[r²SCAN+rVV10] zincblende ZnS(110) surface with one H₂S adsorbed per surface Zn atom and 1/3 of the molecules dissociated to SH + H, gain peak (mostly the S-H stretch of weakly hydrogen-bonded SH2 bonded to Zn; the higher in wavenumber of 2 such) in the infrared difference spectrum (after less before, reacting groups only, field normal to the surface, 20 cm-1 line width) of the step S-H* + MoO2Cl2 → S-MoO2Cl* + HCl, in-plane cell area of 1.2 nm² (remark: not checked against measurements; the product may have lower forms): infrared intensity gained (per cell, as that of one line of the same height) = 3.8 km/mol
[r2SCAN] heavily doped InP (F-43m) with 3.12% substitution of In by Hg ([Hg] = 6.1×10²⁰ cm⁻³), periodic impurity array (q = 0), undoped r2SCAN+rVV10 latt. params., w/o SOC (remark: not checked against measurements): band velocity relative to the undoped band's (corrected for the array's band folding, at the Fermi surface) = 0.99, spectral weight kept by the unfolded band (at the Fermi surface) = 86 %, share of the band on Hg (at the Fermi surface) = 5.0 %, share of the band on the replaced atom before doping (at the Fermi surface) = 0.8 %
[rev-vdW-DF2 on r²SCAN+rVV10 geometries] OSG network (SiCOH) of composition Si₂₂C₂₂O₃₃H₆₆ with as many CH3 groups as silicon atoms, reaction Si-CH3 + H2S → Si-SH + CH4 of one molecule with one Si-CH3 bond, at one 1.85 Å Si–C linkage selected for a low-energy final state, target Si bonded to 2 O and 2 C, leaving C to 3 H and 1 Si, with Si–C–X angles of 111°, 111° and 112° (remark: the same calculation in r2SCAN+rVV10 missed its lab check on reaction energies; the glass is a bond-switching model): reaction energy (from the free gas and the empty glass, with the by-product removed to the gas, negative if favourable) = -0.78 eV
[binary-encounter-Bethe (BEB) theory on G0W0 levels//ωB97X-D3(BJ)] gaseous CCl2, name: dichloromethylene (remark: not checked against measurements): electron-impact ionization rate coefficient (Maxwellian electrons, kT = 2 eV) = 1.7e-16 m³/s, electron-impact ionization rate coefficient (Maxwellian electrons, kT = 3 eV) = 1.5e-15 m³/s, electron-impact ionization rate coefficient (Maxwellian electrons, kT = 5 eV) = 1.1e-14 m³/s, electron-impact ionization rate coefficient (Maxwellian electrons, kT = 10 eV) = 5.8e-14 m³/s
[r²SCAN+rVV10] a-Hf₂Si₂O₅N₂, reaction Si-N + HCl → Si-Cl + H-N of one molecule with one Si-N bond, at one 1.78 Å bond picked for a low product and as typical, with the attacked Si bonded to 3 O and 1 N, and the leaving N to 3 Si at angles of 116° and 120° to the bond (remark: this method missed its lab check on reaction energies; a learned potential made the glass; the search is unsure in glasses with a metal; the molecule falls apart with no barrier): free energy of reaction (each gas at 1 bar, 25 °C) = -0.55 eV, free energy of reaction (each gas at 1 bar, 400 °C) = 0.07 eV, free energy of reaction (each gas at 1 bar, 900 °C) = 0.86 eV
[r2SCAN] a-Ga-Zn-O (cation ratio Ga:Zn = 2:1), O atom (bonded to 3 Ga; 3.17 Å from the defect) at an O vacancy (charge 0; the missing O was bonded to 2 Ga and 1 Zn; nearest metals Ga at 1.5 Å, Ga at 1.7 Å, Zn at 2.6 Å, Zn at 3.2 Å and Ga at 3.6 Å) (remark: such values missed their lab check; a learned potential made the glass; the sign means little, as η is near 1): quadrupole coupling C_Q of ¹⁷O = 5.40 MHz, field-gradient asymmetry η = 0.98
[r2SCAN] GaAs (F-43m) with F on 3.12% of the As sites (6.9×10²⁰ cm⁻³), periodic array of neutral dopants, at the undoped r2SCAN lattice, site symmetry mm2: mean linear lattice strain if the cell were freed = -0.277 %, linear lattice strain per dopant density = -4.03 Å³
[PBEsol] α-cristobalite SiO₂(101) with a single-silanol density of 4.9 nm⁻², band of the O-H stretch of weakly hydrogen-bonded OH bonded to Si (3 modes per cell) at the reacting site before the step Mg-O-H* + HfCl4 → Mg-O-HfCl3* + HCl (earlier: MgCp2 binds at O-H and loses Cp as CpH, then H2O replaces the grafted group's Cp with OH, releasing CpH), in-plane cell area of 1.6 nm² (remark: such values missed their lab check in r2SCAN+rVV10; other bonds also changed, which the equation doesn't show): harmonic wavenumber (intensity-weighted mean) = 3457 cm-1
[PBEsol] TiN(111) with the next N layer sites fully taken by O and one third of the O capped with H, band of the rock of CH3 bonded to Si (the highest in wavenumber of 3 such; 3 modes per cell) at the reacting site after the step O-H* + SiMe3(NMe2) → O-SiMe3* + HNMe2, in-plane cell area of 0.9 nm² (remark: such values missed their lab check in r2SCAN+rVV10; an idealized termination; the product may have lower forms): harmonic wavenumber (intensity-weighted mean) = 835 cm-1
[r2SCAN] amorphous In-Ga-Zn oxide (In:Ga:Zn = 3:2:1), O atom (neighbours Ga at 1.90 Å (which has 4 O), Ga at 1.95 Å (5 O), In at 2.07 Å (6 O)), defect-free, quenched sample 3 (remark: not checked against measurements; a learned potential made the glass): initial-state O 1s binding-energy shift (relative to its element's mean in the defect-free film) = -0.50 eV
[r²SCAN with a full core hole] amorphous In-Ga-Zn-O (In:Ga:Zn = 2:3:1), O atom (of a hydroxyl; neighbours In at 2.09 Å (which has 6 O), Ga at 2.15 Å (5 O), In at 2.29 Å (6 O); H at 0.978 Å; 0.98 Å from the defect) at interstitial H (charge +1; as a hydroxyl; nearest metals Ga at 2.5 Å, In at 2.6 Å, Ga at 2.7 Å, In at 2.9 Å and Ga at 2.9 Å), broadening = 1 eV, energy calibrated to expt. ZnO peak (remark: not checked against measurements; a learned potential made the glass): peak cross-section of the O K-edge absorption (1st of 2 peaks) = 1.08 Mb, peak cross-section of the O K-edge absorption (2nd of 2 peaks) = 1.12 Mb
[r²SCAN ΔSCF on r²SCAN+rVV10 geometries] amorphous Al2O3 with 7.2 OH per nm², Pt atom (in a molecule with no bond to the surface; bonded to 8 C) of intact adsorbed Pt(MeCp)Me3, coverage 0.90 per nm² (remark: not checked against measurements; one small patch, and a learned potential made the glass; the surface is metastable, as it has a lower form; less sure for a transition metal in a compound): core-level Pt 4f7/2 binding-energy shift (relative to Pt bonded to 8 C in gaseous Pt(MeCp)Me3) = -0.60 eV, initial-state part of the Pt 4f7/2 shift (relative to Pt bonded to 8 C in gaseous Pt(MeCp)Me3) = 0.11 eV, final-state (screening) part of the Pt 4f7/2 shift (relative to Pt bonded to 8 C in gaseous Pt(MeCp)Me3) = -0.71 eV
[PBEsol on rescaled r²SCAN geometries] Ti2N in P42/mnm, Br trapped at a vacancy of Ti (remark: not checked against measurements): log10 of the vacancies per host atom needed to trap half of the Br (100 °C) = -47.6, log10 of the vacancies per host atom needed to trap half of the Br (400 °C) = -26.5, log10 of the vacancies per host atom needed to trap half of the Br (800 °C) = -16.7
[r²SCAN+rVV10] Zn3/MoS₂ monolayer, freestanding, with 1 in 16 top S atoms vacant, not reacted with the substrate (remark: this method missed its lab check; only one of the forms has an atom in the vacancy; the flat form isn't level): energy of the heaped or upright form less the flat-lying form = -1.25 eV
[transition-state theory with Eckart tunneling on ωB97M-V//ωB97X-D3(BJ)] gas-phase reaction (cod)Ir(acac) + SiHCl₃ → (cod)Ir(SiCl₃) + acacH, Hacac: acetylacetone (enol), acac: acetylacetonate, cod: 1,5-cyclooctadiene (remark: not checked against measurements): log10 of the reaction probability per collision (100 °C, high-pressure limit) = -11.6, log10 of the reaction probability per collision (200 °C, high-pressure limit) = -9.6, log10 of the reaction probability per collision (300 °C, high-pressure limit) = -8.9, log10 of the reaction probability per collision (400 °C, high-pressure limit) = -8.5
[rev-vdW-DF2] single Cu_N substitution 4.8 Å below the N-terminated (101̄1) surface of ε-TaN: height of Cu above the clean surface's top atoms = -4.68 Å, displacement of Cu from the lattice site = 0.15 Å, distance from Cu to the nearest Ta = 2.26 Å, Bader charge of Cu = -0.92 e, largest displacement of a host atom = 0.28 Å
[HSE06 (partly with r²SCAN force constants) + T-matrix and Boltzmann transport] 4H-SiC, Nb dopant on a Si site (Nb_Si), quasicubic silicon position in the 4H lattice, uncharged, 1 unpaired e⁻, defect conc. 1 x 10^20 cm^-3 (remark: the same calculation in r2SCAN missed its lab check; leaves out scattering by the defect's spin or reorientation; rough, as its electronic state depends on the k-points; the force constants are rough): mean phonon-defect scattering rate from the force-constant change alone (2 THz) = 1.7 ns⁻¹, mean phonon-defect scattering rate from the force-constant change alone (3 THz) = 45 ns⁻¹, mean phonon-defect scattering rate from the force-constant change alone (4 THz) = 140 ns⁻¹, mean phonon-defect scattering rate from the force-constant change alone (6 THz) = 140 ns⁻¹, mean phonon-defect scattering rate from the force-constant change alone (8 THz) = 110 ns⁻¹, mean phonon-defect scattering rate from the force-constant change alone (12 THz) = 66 ns⁻¹
[r²SCAN + T-matrix and Boltzmann transport] wurtzite GaN, P interstitial (Pᵢ), neutral spin-1/2 defects at 1×10²⁰ cm⁻³, direction-averaged (remark: this method missed its lab check; leaves out scattering by the defect's spin or reorientation): lattice thermal conductivity at 300 K (with only the defect's force-constant change, as if it had no mass) = 105 W/(m K)
[r2SCAN] a-Ga-Zn-O (cation ratio Ga:Zn = 1:1), O atom (bonded to 1 Ga and 3 Zn; 3.16 Å from the defect) at an O vacancy (charge 0; the missing O was bonded to 2 Ga and 1 Zn; nearest metals Ga at 1.6 Å, Zn at 1.7 Å, Ga at 2.8 Å, Zn at 3.0 Å and Ga at 3.2 Å) (remark: such values missed their lab check; a learned potential made the glass; the sign means little, as η is near 1): quadrupole coupling C_Q of ¹⁷O = 3.33 MHz, field-gradient asymmetry η = 0.92
[ωB97M-V//ωB97X-D3(BJ)] MoO(OH)₂Cl₂ + H₂O → MoO(OH)₃Cl + HCl (gas-phase protonolysis) (remark: this method missed its lab check on transition metals' reaction enthalpies): reaction enthalpy at 298 K = 13.8 kJ/mol, Gibbs energy of reaction at 100 °C and 1 bar = 13.9 kJ/mol, Gibbs energy of reaction at 200 °C and 1 bar = 13.8 kJ/mol, Gibbs energy of reaction at 300 °C and 1 bar = 13.7 kJ/mol, Gibbs energy of reaction at 400 °C and 1 bar = 13.4 kJ/mol
[HSE06] rutile SnO₂, Nb dopant on a Sn site adjacent to a Sn vacancy (Nb_Sn–V_Sn), charge -2, spin 1/2, about C1 symmetry, nucleus: Sn with 6 O at 2.02 to 2.07 Å, 2.06 Å from the atom with the most spin (remark: the isotropic part lacks core polarization): isotropic ¹¹⁹Sn hyperfine coupling a = 250 MHz, axial ¹¹⁹Sn hyperfine coupling b (A∥ = a + 2b) = 5.30 MHz
[HSE06 ΔSCF on r²SCAN+rVV10 geometries] bare Cu₂O(111) surface, C atom (in C5H8N2; bonded to 2 N, and to O of the surface) of reacted 1,3-dimethylimidazol-2-ylidene (turned into C5H8N2O (with O from the slab, with no bond to the surface)), coverage 0.81 × 10¹⁴ cm⁻² (remark: not checked against measurements; another termination may be more stable; the surface is metastable, as it has a lower form; includes a rearrangement of the slab; other products may be lower; less sure, as electrons probably drifted into a level that the hole pulls down): core-level C 1s binding-energy shift (relative to C bonded to 2 N in gaseous IMe) = 3.71 eV
[r²SCAN+rVV10] La/Mo co-substituted Pca2₁ Hf₀.₅Zr₀.₅O₂ (La on 12.5% of cation sites, Mo on 6.25% of cation sites), zero stress, single Hf₁₃Zr₁₃La₄Mo₂O₆₄ SQS, single domain, axis 1 ∥ long axis, axis 3 ∥ P (fluorite reference): clamped-ion piezoelectric constant e33 = 0.57 C/m², internal-strain part of the piezoelectric constant e33 = -2.48 C/m², clamped-ion elastic constant C33 = 414 GPa
[RPBE//rev-vdW-DF2] the reaction SiClOC(CH3)(CHC(CH3)(O))* → SiOC(CH3)(CHC(CH3)(O))* + Cl* on Co/Si-terminated CoSi2(110): activation barrier from the adsorbed reactant = 1.10 eV